Simulation summary

| crystal | system | method | remark | result |
|---|---|---|---|---|
| the reactant complex of the gas-phase protolysis Ti(CH3)Cl3 + (CH3)2NNH2 → Ti(CH3N(CH3)NH)Cl3 + CH4 | singlet | ωB97X-D3(BJ) | - | entropy relative to the separated reactants at 298 K and 1 bar -187.8 J/(mol K); Hirshfeld group charge Q of the atoms originating from the first reactant -0.22 e |
| pre-reaction adduct of MoO2F2 and (CH3)2NNH2 on the gas-phase protolysis path yielding MoO2(CH3N(CH3)NH)F + HF | singlet state | ωB97X-D3(BJ) | - | entropy relative to the separated reactants at 298 K and 1 bar -185.3 J/(mol K); Hirshfeld group charge Q of the atoms originating from the first reactant -0.25 e |
| reactant-complex minimum on the gas-phase potential energy surface for the protolysis MoF5 + HN(CH3)2 → Mo(N(CH3)2)F4 + HF | multiplicity: doublet | ωB97X-D3(BJ) | - | entropy relative to the separated reactants at 298 K and 1 bar -181.0 J/(mol K); Hirshfeld group charge Q of the atoms originating from the first reactant -0.27 e; N_α − N_β on the first reactant fragment 0.98 |
| gas-phase GaF3···GeH4 adduct formed prior to ligand exchange to GaHF2 and GeH3F | singlet state | ωB97X-D3(BJ) | - | entropy relative to the separated reactants at 298 K and 1 bar -108.2 J/(mol K); Ga–Ge distance for the extra bond between the two reactants 3.01 Å; Ga–Ge Mayer BO (additional inter-reactant bond) 0.16; Hirshfeld group charge Q of the atoms originating from the first reactant -0.24 e |
| the reactant complex of the gas-phase protolysis Al(CH3)3 + (CH3)2NNH2 → Al(CH3N(CH3)NH)(CH3)2 + CH4 | singlet | ωB97X-D3(BJ) | - | entropy relative to the separated reactants at 298 K and 1 bar -180.0 J/(mol K); Hirshfeld group charge Q of the atoms originating from the first reactant -0.33 e |
| the reactant complex of the gas-phase protolysis Hf(CH3O)(OH)3 + H2O → Hf(OH)4 + CH3OH | singlet | ωB97X-D3(BJ) | - | entropy relative to the separated reactants at 298 K and 1 bar -161.5 J/(mol K); Hirshfeld group charge Q of the atoms originating from the first reactant -0.16 e |
| post-reaction complex for the gas-phase ligand metathesis CoCl2 + Zn(C2H5)2 → Co(C2H5)Cl + Zn(C2H5)Cl | on the quartet potential energy surface | ωB97X-D3(BJ) | - | entropy relative to the separated reactants at 298 K and 1 bar -139.0 J/(mol K); Cl–Zn distance for the extra bond between the two reactants 2.33 Å; Cl–Zn Mayer BO (additional inter-reactant bond) 0.52; Hirshfeld group charge Q of the atoms originating from the first reactant -0.08 e; N_α − N_β on the first reactant fragment 2.81 |
| reactant complex of the gas-phase abstraction Ru(cymene)(tmm) + CH3 → Ru(cyclo[C(CH(CH3)2)CHCHC(CH2)CHCH])(tmm) + CH4 | doublet; cymene: p-cymene, tmm: trimethylenemethane | ωB97X-D3(BJ) | - | entropy relative to the separated reactants at 298 K and 1 bar -104.0 J/(mol K); Hirshfeld group charge Q of the atoms originating from the first reactant 0.00 e; N_α − N_β on the first reactant fragment 0.02 |
| post-reaction complex for the gas-phase ligand metathesis WO2Cl2 + Al(C2H5)3 → WO2(C2H5)Cl + Al(C2H5)2Cl | singlet state | ωB97X-D3(BJ) | - | entropy relative to the separated reactants at 298 K and 1 bar -197.3 J/(mol K); O–Al distance for the extra bond between the two reactants 1.87 Å; O–Al Mayer BO (additional inter-reactant bond) 0.64; Hirshfeld group charge Q of the atoms originating from the first reactant -0.08 e |
| reactant-complex minimum on the gas-phase potential energy surface for the protolysis Ta(CH3)3Cl2 + CH3C(O)OH → Ta(CH3C(O)O)(CH3)2Cl2 + CH4 | singlet state | ωB97X-D3(BJ) | - | entropy relative to the separated reactants at 298 K and 1 bar -169.6 J/(mol K); Cl–H distance for the extra bond between the two reactants 2.13 Å; Cl–H Mayer BO (additional inter-reactant bond) 0.13; Hirshfeld group charge Q of the atoms originating from the first reactant -0.15 e |
| gas-phase MoH2(O)Cl2···AlH3 adduct formed prior to ligand exchange to MoH3(O)Cl and AlH2Cl | singlet state | ωB97X-D3(BJ) | - | entropy relative to the separated reactants at 298 K and 1 bar -153.2 J/(mol K); Mo–Al distance for the extra bond between the two reactants 2.76 Å; Mo–Al Mayer BO (additional inter-reactant bond) 0.29; O–Al distance for the extra bond between the two reactants 1.86 Å; O–Al Mayer BO (additional inter-reactant bond) 0.66; Hirshfeld group charge Q of the atoms originating from the first reactant -0.04 e |
| the reactant complex of the gas-phase protolysis Al(CH3CH(CH3)O)(CH3)2 + CH3C(O)OH → Al(CH3CH(CH3)O)(CH3C(O)O)(CH3) + CH4 | singlet | ωB97X-D3(BJ) | - | entropy relative to the separated reactants at 298 K and 1 bar -194.5 J/(mol K); Hirshfeld group charge Q of the atoms originating from the first reactant -0.25 e |
| reactant complex of the gas-phase reaction MoO2(acac)2 + cyclo[NHSiH2NHSiH2] → MoO(cyclo[NSiH2NHSiH2])(acac)2(OH) | singlet; second reactant: a molecular model of a silazane ring of two Si; surface modeled: silicon nitride; acac: acetylacetonate | ωB97X-D3(BJ) | a structure keeps a stray imaginary mode | entropy relative to the separated reactants at 298 K and 1 bar -168.5 J/(mol K) |
| pre-reaction complex of the gas-phase protolysis Ta(CH3)3Cl2 + CH3CH2OH → Ta(CH3CH2O)(CH3)3Cl + HCl | singlet state | ωB97X-D3(BJ) | - | entropy relative to the separated reactants at 298 K and 1 bar -165.2 J/(mol K); Hirshfeld group charge Q of the atoms originating from the first reactant -0.19 e |
| reactant complex of the gas-phase abstraction Ni(dmap)2 + CH3 → Ni(CH3N(CH2)CH2CH(CH3)O)(dmap) + CH4 | doublet; dmap: 1-dimethylamino-2-propoxide | ωB97X-D3(BJ) | - | entropy relative to the separated reactants at 298 K and 1 bar -108.3 J/(mol K); Hirshfeld group charge Q of the atoms originating from the first reactant -0.02 e; N_α − N_β on the first reactant fragment 0.05 |
| gas-phase Al(CH3)2Cl···SiH2I2 adduct formed prior to ligand exchange to Al(CH3)ClI and SiH2ICH3 | singlet state | ωB97X-D3(BJ) | - | entropy relative to the separated reactants at 298 K and 1 bar -163.6 J/(mol K); Hirshfeld group charge Q of the atoms originating from the first reactant -0.21 e |
| post-reaction complex of the abstraction TaBr5 + GeH3 → TaBr4 + GeH3Br in the gas phase | multiplicity: doublet | ωB97X-D3(BJ) | - | entropy relative to the separated reactants at 298 K and 1 bar -133.0 J/(mol K); Hirshfeld group charge Q of the atoms originating from the first reactant -0.22 e; N_α − N_β on the first reactant fragment 0.99 |
| product complex of the gas-phase reaction MoO2(acac)2 + Si(NH2)3 → MoO(acac)2 + Si(O)(NH2)3 | doublet; second reactant: a molecular model of a K centre, which is a threefold Si with an unpaired electron; surface modeled: silicon nitride; acac: acetylacetonate | ωB97X-D3(BJ) (ωB97X-V for some structures) | - | entropy relative to the separated reactants at 298 K and 1 bar -198.0 J/(mol K) |
| the reactant complex of the gas-phase ligand exchange Pt(CH3)2(cod) + AlH(CH3)2 → PtH(CH3)(cod) + Al(CH3)3 | singlet; cod: 1,5-cyclooctadiene | ωB97X-D3(BJ) | - | entropy relative to the separated reactants at 298 K and 1 bar -191.7 J/(mol K); Pt–Al distance for the extra bond between the two reactants 2.71 Å; Pt–Al Mayer BO (additional inter-reactant bond) 0.29; Hirshfeld group charge Q of the atoms originating from the first reactant 0.32 e |
| gas-phase Ta(CH3)F4···Al(CH3)3 adduct formed prior to ligand exchange to Ta(CH3)2F3 and Al(CH3)2F | singlet state | ωB97X-D3(BJ) | - | entropy relative to the separated reactants at 298 K and 1 bar -162.9 J/(mol K); Hirshfeld group charge Q of the atoms originating from the first reactant 0.24 e |
| the reactant complex of the gas-phase protolysis Al(OH)2Cl + H2O → Al(OH)3 + HCl | singlet | ωB97X-D3(BJ) | - | entropy relative to the separated reactants at 298 K and 1 bar -134.3 J/(mol K); Hirshfeld group charge Q of the atoms originating from the first reactant -0.28 e |
| reactant complex of the gas-phase abstraction Al(CH3CH(CH3)O)(CH3)2 + O → Al(CH3C(CH3)O)(CH3)2 + OH | triplet multiplicity | ωB97X-D3(BJ) | - | entropy relative to the separated reactants at 298 K and 1 bar -122.0 J/(mol K); Al–O distance for the extra bond between the two reactants 1.76 Å; Al–O Mayer BO (additional inter-reactant bond) 1.06; Hirshfeld group charge Q of the atoms originating from the first reactant 0.30 e; N_α − N_β on the first reactant fragment 1.04 |
| post-reaction complex of the abstraction WOCl4 + GeH3 → WOCl3 + GeH3Cl in the gas phase | multiplicity: doublet | ωB97X-D3(BJ) | - | entropy relative to the separated reactants at 298 K and 1 bar -134.5 J/(mol K); Hirshfeld group charge Q of the atoms originating from the first reactant -0.28 e; N_α − N_β on the first reactant fragment 0.99 |
| an intermediate of the gas-phase ligand exchange Nb((CH3)3CN)(N(CH3)2)3 + BCl3 → Nb((CH3)3CN)(N(CH3)2)2Cl + BCl2N(CH3)2 | singlet, with both the old and the new bonds | ωB97X-D3(BJ) | - | entropy relative to the separated reactants at 298 K and 1 bar -205.8 J/(mol K); Nb–Cl distance for the extra bond between the two reactants 2.90 Å; Nb–Cl Mayer BO (additional inter-reactant bond) 0.33; Hirshfeld group charge Q of the atoms originating from the first reactant 0.20 e |